Simulation summary

MACE-MPA-0 (machine-learned potential) gives TiNbMo5 (Fmm2) a lowest optical phonon frequency at Γ (imaginary shown as negative) of 55.81 cm⁻¹.
PBEsol+D3 gives CaHgAs (C2/m) a lowest optical phonon frequency at Γ (imaginary shown as negative) of 54.21 cm⁻¹.
PET-OMat-S (machine-learned potential) gives VNi3Se4 (P-42m) a lowest optical phonon frequency at Γ (imaginary shown as negative) of 57.41 cm⁻¹.
PET-OMat-S (machine-learned potential) predicts that TiPtAg2 (P2_1/m) has a lowest optical phonon frequency at Γ (imaginary shown as negative) of 66.48 cm⁻¹.
PET-MAD-S 1.6 (machine-learned potential) predicts that Ga2AlB2N5 (R3m) has a lowest optical phonon frequency at Γ (imaginary shown as negative) of 100.2 cm⁻¹.
PET-OMat-S+D3(BJ) (machine-learned potential) predicts that Cd5Hg2STe6 (Cm) has a lowest optical phonon frequency at Γ (imaginary shown as negative) of 18.66 cm⁻¹.
EAM (force field) predicts that Co2PtNi (Pmma) has a lowest optical phonon frequency at Γ (imaginary shown as negative) of 94.43 cm⁻¹.
DFT-PBEsol gives 4H-germanium (+4.5% [0001]/[11-20] shear strain) a lowest optical phonon frequency at Γ (imaginary shown as negative) of 46.25 cm⁻¹.
Stillinger-Weber (force field) predicts that HgZn2Te3 (Imm2) has a lowest optical phonon frequency at Γ (imaginary shown as negative) of 54.11 cm⁻¹.
DFT-HSE06 predicts that Cs2AgSiBr5Cl (I4mm) (remark: doubtful: this method may have relaxed the cell to another structure than the given one) has a lowest optical phonon frequency at Γ (imaginary shown as negative) of 33.00 cm⁻¹.
SevenNet-0 (machine-learned potential) predicts that TlRuCrO6 (P312) has a lowest optical phonon frequency at Γ (imaginary shown as negative) of 57.68 cm⁻¹.
DFT-PBEsol gives Sr3Ga3Ge2TaO14 (P321) a lowest optical phonon frequency at Γ (imaginary shown as negative) of 53.24 cm⁻¹, an average high-frequency dielectric constant of 3.671, a mean long-wavelength refractive index of 1.916 and a birefringence (ne − no) of 0.075.
PET-MAD-S 1.6 (machine-learned potential) predicts that Cu2ZnSiS2Te2 (C2) has a lowest optical phonon frequency at Γ (imaginary shown as negative) of 71.48 cm⁻¹.
DFT-HSE06 predicts that NbAlN (P4/nmm) has a lowest optical phonon frequency at Γ (imaginary shown as negative) of 148.0 cm⁻¹.
WC gives CuCoAl2 (P4/mmm) a lowest optical phonon frequency at Γ (imaginary shown as negative) of 105.6 cm⁻¹.
DFT-PBEsol predicts that frohbergite (iron ditelluride) has a lowest optical phonon frequency at Γ (imaginary shown as negative) of 114.8 cm⁻¹.
DFT-HSE06 predicts that FePdAl2 (P4/mmm) (same cell size and shape as FeNiAl2) has a lowest optical phonon frequency at Γ (imaginary shown as negative) of 181.7 cm⁻¹.
DFT-HSE06 predicts that MgTaPd6 (P4/mmm) has a lowest optical phonon frequency at Γ (imaginary shown as negative) of 100.3 cm⁻¹.
PET-OMAD-S (machine-learned potential) predicts that BeHg4S5 (P3m1) has a lowest optical phonon frequency at Γ (imaginary shown as negative) of 13.24 cm⁻¹.
DFT-r2SCAN gives La2FeIr4Si3 (P-4m2) (remark: not the ground state) a lowest optical phonon frequency at Γ (imaginary shown as negative) of 73.02 cm⁻¹.
DFT-PBEsol predicts that cubic sodium selenoantimonate has a lowest optical phonon frequency at Γ (imaginary shown as negative) of 59.76 cm⁻¹ and a birefringence (ne − no) of 0.000.
Stillinger-Weber (force field) predicts that Hg3Zn2S5 (R3m) has a lowest optical phonon frequency at Γ (imaginary shown as negative) of 34.23 cm⁻¹.
DFT-HSE06 gives Hf2AlO (P63/mmc) a lowest optical phonon frequency at Γ (imaginary shown as negative) of 65.61 cm⁻¹.
PET-MAD-S 1.6 (machine-learned potential) predicts that Pb2SrCaS4 (P2/m) has a lowest optical phonon frequency at Γ (imaginary shown as negative) of 41.73 cm⁻¹.